When a free-standing (101) film of 8 cation layers cut from polar orthorhombic (Pca21) ZrO2 (polar axis c, with 1 × (Cl⁻ added on the positive face and H⁺ added on the negative face) per 37 Å² cell) is calculated with one-shot HSE06 on r2SCAN+rVV10 orbitals and geometries (remark: this method missed its lab check; sensitive to the arrangement of H; the k-mesh can miss a band edge), the IP (bulk VBM, P⁺ surface) is 8.04 eV and the depth of the bulk valence band maximum below the vacuum level of the negative polar face is 6.90 eV.